1. Fe2CoPdNi2, (100) film, about 11 Å thick (on the ordered crystal's own axes), with Au for the outermost Ni: hybrid DFT (HSE06) calculated E_gap 0.00 eV
2. tetragonal Ag2Cu3 (P4/mmm), (100) face, 6.9 Å thin film: HISS calculated E_gap 0.00 eV
3. monoclinic BiSb2GaSe6 (Cm), 2D sheet, 3-layer slab: BEEF-vdW calculated E_gap 0.52 eV
4. monoclinic ZrS2I2 (C2/m), 2D sheet, 4-layer slab: HSE06+D3 calculated E_gap 2.28 eV
5. BaTlSb (P63mc): HISS calculated E_gap 1.17 eV
6. Ga3AlN4 (Cm), (010) surface, 7.9 Å film: r²SCAN+D3(BJ) calculated E_gap 2.33 eV; vs experimental value: Al0.25Ga0.75N (alloy): optical gap 4.2 eV (film, nanostructure, 10 K, approximate absorption edge, waveguide layer in GaN quantum dot heterostructure, photoluminescence excitation)
7. cubic CsVCl6 (F-43m), (110) face, 7.1 Å thin film: hybrid DFT (HSE06) calculated E_gap 2.22 eV
8. AuAgBiSe3 (P21/m), (010) surface, 6.1 Å film: hybrid DFT (HSE06) calculated E_gap 0.00 eV
9. orthorhombic MoRu3Al2 (Cmmm): PBEsol+DMFT calculated E_gap 0.00 eV
10. Bi2Sb4Se9 (P-1): HSE06+D3 calculated E_gap 0.58 eV
11. Zr2ZnN (R-3m), (11-20) surface, 6.5 Å film: DFT (r2SCAN) calculated E_gap 0.00 eV
12. hexagonal FeIrGa (P-62m), (10-10) face, 16.4 Å thin film: PBEsol+DMFT calculated E_gap 0.00 eV
13. Hf2ZnIn, (110) surface slab, film thickness ~8 Å: HISS+SOC calculated E_gap 0.00 eV
14. orthorhombic Cs4Cu3AgO4 (Fmm2): RS-DDH calculated E_gap 3.36 eV
15. monoclinic Pt2Sn2MoWS12 (C2): evGW0@r²SCAN calculated E_gap 0.58 eV
16. hexagonal Mg3YZn3 (P63/m), (0001) face, 6.8 Å thin film: N12-SX calculated E_gap 0.00 eV
17. Ta2WB2, (100) film, about 12 Å thick (on the ordered crystal's own axes), with Mo for the outermost Ta: hybrid DFT (HSE06) calculated E_gap 0.00 eV
18. SrGaAlS4 (P4/nbm): HSE12s+SOC calculated E_gap 3.80 eV
19. SrZn, (001) surface slab, thickness ~12 Å, Si replacing the outermost Zn atoms: DFT (PBEsol) calculated E_gap 0.00 eV
20. Ta3S4 (P63/m), (0001) surface, 8.3 Å film: hybrid DFT (HSE06) calculated E_gap 0.00 eV
21. tetragonal Hf5MnFe4 (P4/mmm): MS1 calculated E_gap 0.00 eV
22. hexagonal CsSnBi (P63mc), (10-10) face, 4.0 Å thin film: hybrid DFT (HSE06) calculated E_gap 0.68 eV
23. triclinic In4Se3S (P1): DD-RSH-CAM calculated E_gap 1.76 eV
24. orthorhombic Ag3Pd3Cd2 (Fmmm): OFR2 calculated E_gap 0.00 eV
25. rhombohedral Sc2TeS (R3m), (11-20) face, 7.5 Å thin film: hybrid DFT (HSE06) calculated E_gap 0.00 eV
26. monoclinic SrSn5Te6 (C2/m), (010) face, 13.5 Å thin film: HISS calculated E_gap 0.92 eV
27. triclinic Cs2ThH2S4 (P-1), (110) face, 13.1 Å thin film: DFT (PBEsol) calculated E_gap 2.50 eV
28. CoOsF6 (R-3): hybrid DFT (HSE06) calculated E_gap 1.93 eV
29. CdO, (10-10) film, about 13 Å thick, with Se for the outermost O: DFT (r2SCAN) calculated E_gap 0.00 eV
30. Na2NiO3 (C2/m): MS-PBEl calculated E_gap 1.35 eV
31. Sc4TiSb5, (001) film, about 14 Å thick ({100} on the underlying cubic axes), with Zr for the outermost Sc: WC calculated E_gap 0.00 eV
32. cubic Cu3Zn (Pm-3m): DFT (LDA) calculated E_gap 0.00 eV